Simulation summary

At the TM level, tetragonal MnFe2Si in P4/mmm shows an electronic DOS in a window of about ±0.4 eV centered on the Fermi energy of 0.709 states/eV per atom, a spin polarization P close to the Fermi level of -15.83 % and a largest atomic spin magnetic moment of 2.227 μ_B.
According to optPBE-vdW, a sheet of InSb2Te4 (remark: doubtful) has an electronic DOS in a window of about ±0.2 eV centered on the Fermi energy of 0.583 states/eV per atom.
At the HSE06 level, KNaPo in P4/nmm shows a volume per atom of 37.7 A^3/atom.
According to PBEsol, tetragonal LuScSe4 in P4mm (1 + 1 superlattice) has an electronic DOS in a window of about ±0.4 eV centered on the Fermi energy of 0.168 states/eV per atom.
At the r²SCAN level, tetragonal Co4Ag2AlSn in P4/mmm (1 + 1 superlattice) (remark: doubtful: it relaxed to a cell whose proportions differ from the given one's by over 8%) shows an electronic DOS in a window of about ±0.4 eV centered on the Fermi energy of 0.571 states/eV per atom, a spin polarization P close to the Fermi level of -40.28 %, a largest atomic spin magnetic moment of 1.579 μ_B and a mL (most magnetic element) of 0.082 μ_B.
According to HSE06, ZnCdGa2O5 in R3m (1 + 1 superlattice) has a calculated band gap Eg of 1.93 eV.
According to TPSS, Zr2WSiGe in Pmc21 (2 + 2 superlattice) (remark: doubtful: it includes the strain energy of another functional's geometry) has a heat of formation of -0.73 eV atom⁻¹.
According to PBEsol, orthorhombic Sc4Ag2MgCu in Amm2 (1 + 1 superlattice) has a heat of formation of -0.21 eV atom⁻¹.
According to r²SCAN, orthorhombic Y2SiGe in Amm2 (1 + 1 superlattice) has an average nearest-neighbor distance around Ge (CN = 2) of 2.583 Å.
At the LDA level, trigonal Ni2Sn2Al in P-3m1 shows an electronic DOS in a window of about ±0.4 eV centered on the Fermi energy of 0.481 states/eV per atom.
At the r²SCAN level, Cs2Cd2PBi in P4mm shows a heat of formation of -0.41 eV atom⁻¹.
According to HSE06, tetragonal In2Ga2P2AsSb in P-4 (2 + 2 superlattice) has a heat of formation of -0.33 eV atom⁻¹.
According to r²SCAN, cubic Li2AuSb in F-43m has an electronic DOS in a window of about ±0.4 eV centered on the Fermi energy of 0.070 states/eV per atom.
At the AM05 level, cubic W3Sn in Pm-3n shows a reflectance (589 nm) of 56.97 %, a n(589 nm) of 4.679, a k at 589 nm of 3.352, a n(193 nm) of 1.678 and a k at 193 nm of 2.508.
According to PBEsol, Eu2HFCl2 in P-4m2 (1 + 1 superlattice) has a density of 6.075 g/cc, a mean nearest-neighbor separation of 2.617 Å, an a-axis lattice constant of 3.978 Å, a lattice constant c of 6.821 Å, an average nearest-neighbor distance around F (CN = 4) of 2.430 Å and an average nearest-neighbor distance around H (CN = 4) of 2.430 Å.
According to BEEF-vdW, trigonal LaScAg2Cd2P4 in P3m1 (1 + 1 superlattice) has a heat of formation of -0.58 eV atom⁻¹.
According to vdW-DF-cx, orthorhombic LaYRh2In4 in Amm2 (1 + 1 superlattice) has an electronic DOS in a window of about ±0.4 eV centered on the Fermi energy of 0.516 states/eV per atom.
According to LDA, GaNbO4 in P2/c (remark: doubtful: it includes the strain energy of another functional's geometry) has a heat of formation of -2.81 eV atom⁻¹.
At the HSE06 level, orthorhombic HfFeZn2Ag2 in Imm2 (1 + 1 superlattice) shows a net magnetic moment μ of 0.34 Bohr magnetons per atom.
At the PBEsol level, Ag2ScInS4 in I-4 (1 + 1 superlattice) shows a heat of formation of -0.76 eV atom⁻¹.
At the r²SCAN level, TiWCoAg in Pm shows a polycrystalline shear wave velocity of 2.326 km/s and a θD from elastic constants of 315.9 K.
At the r²SCAN level, trigonal CaMgZn2O2S2 in P3m1 (1 + 1 superlattice) shows a CBM effective mass of 0.30 m0.
At the PET-OMat-S (machine-learned potential) level, Cr2Fe4CoRu in P-4m2 (1 + 1 superlattice) shows a volume per atom of 11.7 A^3/atom.
At the HSE12s level, a free-standing 2D crystal of CaTlSCl (two layers, turned 180°, Tl over S) shows a calculated band gap Eg of 1.36 eV.